Simulation summary

r²SCAN gives NaCu₂O₃ (sodium copper oxide) (space group Pmmn) a computed band gap of 0.00 eV.
HSE06 gives RbTlCdS₃ (rubidium thallium cadmium sulfide) (space group Cc) a computed band gap of 2.14 eV.
G0W0 with spin-orbit coupling predicts that BiPSe₃ (space group R3c) has a computed band gap of 0.95 eV.
HSE06 predicts that LiBa2Mg2Ga5N8 (space group P2/m) has a computed band gap of 2.64 eV.
HSE06 gives the Rh-Hg-Zn-In compound Rh₂HgZnIn₄ (space group P4₂/m) a computed band gap of 0.00 eV.
r²SCAN gives Sn₃Mn₁₀Ca₄K₆Sb₇ (space group P4mm) a computed band gap of 0.00 eV.
HSE06 gives SrMgPF (space group P4/nmm) a computed band gap of 2.47 eV.
HSE06 predicts that InNbO₄ (indium niobate) (space group P2/c) has a computed band gap of 4.81 eV.